- HfAgGe2 (101) (No. 129), 10.7 Å thick film: v2-sregTM density of states within about 0.2 eV of the Fermi energy 0.597 states/eV per atom
- Pt8Te (001) (No. 139), 5.9 Å thick film: PBEsol density of states within about 0.2 eV of the Fermi energy 1.089 states/eV per atom
- WAl, (001) slab, ~12 Å thick ({100} of the parent cubic lattice), outermost Al replaced by Cu: optB88-vdW density of states within about 0.2 eV of the Fermi energy 1.049 states/eV per atom
- FeCo2B (010) (No. 62), 13.0 Å thick film: PBEsol density of states within about 0.2 eV of the Fermi energy 1.015 states/eV per atom, spin polarisation in the vicinity of the Fermi level -52.15 %, maximum atom-resolved spin moment 2.292 μ_B
- Ga6Sn (101) (No. 125), 9.4 Å thick film: PBEsol density of states within about 0.2 eV of the Fermi energy 0.410 states/eV per atom
- SrIr2Si2 (100) (No. 129), 8.3 Å thick film: PBEsol density of states within about 0.2 eV of the Fermi energy 0.564 states/eV per atom
- Pt4Cu3Sn (I4/mmm), (100) surface, 4.0 Å film: HSE06 density of states within about 0.2 eV of the Fermi energy 0.278 states/eV per atom
- SrMgAl4 (10-10) (No. 191), 8.0 Å thick film: PBEsol (remark: doubtful) density of states within about 0.2 eV of the Fermi energy 0.518 states/eV per atom
- Ca2AgGaN (010) (No. 11), 7.2 Å thick film: HSE06 density of states within about 0.2 eV of the Fermi energy 0.282 states/eV per atom
- SrZnSi (11-20) (No. 194), 6.4 Å thick film: LDA density of states within about 0.2 eV of the Fermi energy 0.464 states/eV per atom
- Ti6RhCu (I4/mmm): LDA density of states within about 0.2 eV of the Fermi energy 0.986 states/eV per atom
- FePd2Zn (110) (No. 123), 5.9 Å thick film: HSE12s density of states within about 0.2 eV of the Fermi energy 0.260 states/eV per atom, spin polarisation in the vicinity of the Fermi level 4.45 %, maximum atom-resolved spin moment 3.646 μ_B
- ScHfSn, (100) slab, ~8 Å thick ({110} of the parent tetragonal lattice), outermost Sc replaced by Lu: HSE06 density of states within about 0.2 eV of the Fermi energy 0.738 states/eV per atom
- La2Pt2Au (100) (No. 127), 11.5 Å thick film: PBEsol (remark: doubtful) density of states within about 0.2 eV of the Fermi energy 0.650 states/eV per atom
- Ti6NiAs2, (10-10) film, about 12 Å thick (on the ordered crystal's own axes), with Zr for the outermost Ti: HSE06 density of states within about 0.2 eV of the Fermi energy 0.455 states/eV per atom, spin polarisation in the vicinity of the Fermi level 8.42 %, maximum atom-resolved spin moment 0.444 μ_B
- LaAg4Al2, (100) slab, ~10 Å thick, indexed on the ordered crystal's axes, outermost Ag replaced by Au: r2SCAN (remark: doubtful) density of states within about 0.2 eV of the Fermi energy 0.500 states/eV per atom
- A-type Sm2O3 (0001), 11.5 Å thick film: PBEsol density of states within about 0.2 eV of the Fermi energy 2.571 states/eV per atom, spin polarisation in the vicinity of the Fermi level 100 %, maximum atom-resolved spin moment 4.963 μ_B
- LaVN2 (P3121), (10-10) surface, 11.2 Å film: HSE12s density of states within about 0.2 eV of the Fermi energy 0.149 states/eV per atom, spin polarisation in the vicinity of the Fermi level 2.25 %, maximum atom-resolved spin moment 1.314 μ_B
- Pd2NiTe4 (No. 12): r2SCAN density of states within about 0.2 eV of the Fermi energy 0.517 states/eV per atom
- LaZnAl (001) (No. 62), 11.2 Å thick film: PBEsol density of states within about 0.2 eV of the Fermi energy 0.682 states/eV per atom
- BaIrP (010) (No. 64), 7.7 Å thick film: r2SCAN+rVV10 density of states within about 0.2 eV of the Fermi energy 0.499 states/eV per atom
- ScPtNiGa (P63mc), (10-10) surface, 3.6 Å film: r2SCAN+rVV10 (remark: doubtful) density of states within about 0.2 eV of the Fermi energy 0.674 states/eV per atom
- TiIrGe (11-20) (No. 187), 6.4 Å thick film: PBEsol density of states within about 0.2 eV of the Fermi energy 0.894 states/eV per atom
- V4InC2As (No. 187): HSE06 density of states within about 0.2 eV of the Fermi energy 0.455 states/eV per atom